First-principles data

According to DFT (r2SCAN), AuIn2Pd2Sb in R-3m has a DOS near EF (about ±0.2 eV) of 0.479 states/eV per atom, a Drude ħω_p (rms average over x, y and z) of 6.654 eV, a Drude ħω_p (ab-plane component) of 7.152 eV, a ħω_p,c of 5.523 eV, a direction-averaged ρλ of 10.10 10⁻¹⁶ Ω m² and an in-plane ρ0 × λ (⊥ c) of 9.345 10⁻¹⁶ Ω m².